## RbInTe2 (I4/mcm)
HSE results
computed band gap: 1.89 eV

## Mn3 Mo2 O12 Sr3 (P1)
r2SCAN+U results
computed band gap: 1.30 eV